DFT results

When monoclinic Mg(IO3)2 [P2_1] (evaluated at temperature T = 600 K) is calculated with r²SCAN, the lattice thermal conductivity κ_L is 1.4 W/m-K, the phonon thermal conductivity of the isotopically pure crystal is 1.4 W/m-K, the lattice thermal conductivity κ_L for 100 nm grains is 1.3 W/m-K, the lattice contribution to the thermal diffusivity is 0.56 mm²/s, the C_V per unit volume is 2.55 MJ/(m³ K) and the heat-capacity-weighted mean anharmonic linewidth relative to frequency (%) is 5.5. When tetragonal CsZn4As3 [P4/mmm] (evaluated at temperature T = 300 K) is calculated with r²SCAN, the a-axis lattice thermal conductivity is 2.0 W/m-K, the lattice contribution to the b-axis thermal conductivity is 2.0 W/m-K and the κ_L along c is 0.62 W/m-K. When orthorhombic BaMgO2 [Cmcm] (evaluated at temperature T = 300 K) is calculated with r²SCAN, the lattice thermal conductivity κ_L is 6.8 W/m-K, the phonon thermal conductivity of the isotopically pure crystal is 6.8 W/m-K, the lattice thermal conductivity κ_L for 100 nm grains is 4.8 W/m-K, the lattice contribution to the thermal diffusivity is 3.1 mm²/s, the C_V per unit volume is 2.18 MJ/(m³ K) and the heat-capacity-weighted mean anharmonic linewidth relative to frequency (%) is 2.2. We ran r²SCAN on tetragonal TiSn2O6 [P4_2/mnm] (evaluated at temperature T = 600 K) and found that its a-axis lattice thermal conductivity is 8.0 W/m-K, its lattice contribution to the b-axis thermal conductivity is 8.0 W/m-K and its κ_L along c is 9.6 W/m-K. We ran r²SCAN on Zn3MnS4 [P3m1] (at 600 K) and found that its a-axis lattice thermal conductivity is 8.9 W/m-K, its lattice contribution to the b-axis thermal conductivity is 8.9 W/m-K and its κ_L along c is 7.6 W/m-K. We ran r2SCAN+rVV10 on tetragonal UP2S6 [P4_2/m] (evaluated at temperature T = 300 K) and found that its lattice thermal conductivity κ_L is 2.2 W/m-K, its phonon thermal conductivity of the isotopically pure crystal is 2.2 W/m-K, its lattice thermal conductivity κ_L for 100 nm grains is 1.3 W/m-K, its lattice contribution to the thermal diffusivity is 1.6 mm²/s, its C_V per unit volume is 1.39 MJ/(m³ K) and its heat-capacity-weighted mean anharmonic linewidth relative to frequency (%) is 2.0. When rhombohedral Mg3SeO6 [R-3] (evaluated at temperature T = 300 K) is calculated with r²SCAN, the a-axis lattice thermal conductivity is 12 W/m-K, the lattice contribution to the b-axis thermal conductivity is 12 W/m-K and the κ_L along c is 13 W/m-K. When monoclinic BaCa2F6 [C2/m] (evaluated at temperature T = 300 K) is calculated with r²SCAN, the a-axis lattice thermal conductivity is 1.2 W/m-K, the lattice contribution to the b-axis thermal conductivity is 2.1 W/m-K and the κ_L along c is 1.4 W/m-K. When tetragonal In2TeS4 [I4/m] (evaluated at temperature T = 300 K) is calculated with r2SCAN+rVV10, the lattice thermal conductivity κ_L is 4.1 W/m-K, the phonon thermal conductivity of the isotopically pure crystal is 4.1 W/m-K, the lattice thermal conductivity κ_L for 100 nm grains is 2.5 W/m-K, the lattice contribution to the thermal diffusivity is 2.7 mm²/s, the C_V per unit volume is 1.50 MJ/(m³ K) and the heat-capacity-weighted mean anharmonic linewidth relative to frequency (%) is 2.9. We ran r2SCAN+rVV10 on BaSr2Bi2 [P-3m1] (at 600 K) and found that its lattice thermal conductivity κ_L is 0.75 W/m-K, its phonon thermal conductivity of the isotopically pure crystal is 0.75 W/m-K, its lattice thermal conductivity κ_L for 100 nm grains is 0.61 W/m-K, its lattice contribution to the thermal diffusivity is 0.80 mm²/s, its C_V per unit volume is 0.94 MJ/(m³ K) and its heat-capacity-weighted mean anharmonic linewidth relative to frequency (%) is 5.0. When monoclinic Sr3CuPtO6 [C2/c] (evaluated at temperature T = 600 K) is calculated with r²SCAN, the a-axis lattice thermal conductivity is 2.9 W/m-K, the lattice contribution to the b-axis thermal conductivity is 2.0 W/m-K and the κ_L along c is 3.0 W/m-K. We ran r2SCAN+U on PbMnO(BO3) [Pnma] (at 300 K) and found that its lattice thermal conductivity κ_L is 2.6 W/m-K, its phonon thermal conductivity of the isotopically pure crystal is 2.7 W/m-K, its lattice thermal conductivity κ_L for 100 nm grains is 2.0 W/m-K, its lattice contribution to the thermal diffusivity is 1.1 mm²/s, its C_V per unit volume is 2.31 MJ/(m³ K) and its heat-capacity-weighted mean anharmonic linewidth relative to frequency (%) is 2.5.